barium calcium silicide (BaCaSi) in #129 by PBE -> formation energy from the elements -0.43 eV per atom
Ce2W9O27 in Cmmm by r2SCAN -> formation energy from the elements -2.52 eV per atom
IrTeCl in P2/m by r2SCAN+rVV10 -> formation energy from the elements -0.17 eV per atom
CsGeF5 in P63/m by PBE -> formation energy from the elements -2.63 eV per atom